Computed values

Calculations on an O atom (neighbours Zn at 2.02 Å (which has 5 O), Zn at 2.06 Å (4 O), In at 2.17 Å (5 O), In at 2.22 Å (6 O)) in a-InGaZnO4 at a low density of 5.53 g/cm³ (defect-free quenched configuration #6, spectral broadening 1 eV, measured ZnO peak used as the energy calibration standard) with r2SCAN with a full core hole (remark: not checked against measurements; a learned potential made the glass) yield a peak cross-section of the O K-edge absorption (1st of 3 peaks) of 1.25 Mb, a peak cross-section of the O K-edge absorption (2nd of 3 peaks) of 0.77 Mb and a peak cross-section of the O K-edge absorption (3rd of 3 peaks) of 0.46 Mb.